Simulation summary

| Compound | Symmetry | Case | Method | Result |
|---|---|---|---|---|
| Bi3S6Sb | P2_1/m | - | r2SCAN+rVV10 | volumetric mass density 6.02 g/cm^3; formation energy with respect to competing phases 32 meV per atom; cohesive energy of the solid 3.28 eV atom⁻¹ |
| La5Sb3 | P63/mcm | (11-22) surface | r2SCAN+rVV10 | electron work function 2.97 eV |
| Al7Gd8MnO24 | P-1 | - | r²SCAN | volume 10.5 Å^3/atom |
| HfIrSi | Pnma | - | r²SCAN | bulk modulus B 228 GPa |
| Ag2GeTe4Zn | I-4 | - | HSE06 | computed direct band gap 0.92 eV; computed E_gap with SO coupling 0.69 eV; volumetric mass density 5.83 g/cm^3; formation energy with respect to competing phases -14 meV per atom |
| BiFPbS2 | P4/nmm | - | the RPA on parting layers (on PBEsol's orbitals, with r2SCAN+rVV10's spacing and relaxation) | ACFDT-RPA exfoliation energy E_exf 35.5 meV/Å^2 |
| BaGePt | P2_13 | - | r²SCAN | volumetric mass density 8.59 g/cm^3; formation energy with respect to competing phases -177 meV per atom; cohesive energy of the solid 4.88 eV atom⁻¹; density of states at the Fermi level 0.20 per eV per atom |
| Ba3In3Zn2 | Cmcm | - | r2SCAN+rVV10 | volumetric mass density 5.78 g/cm^3; formation energy with respect to competing phases 53 meV per atom; cohesive energy of the solid 2.70 eV atom⁻¹; density of states at the Fermi level 0.54 per eV per atom |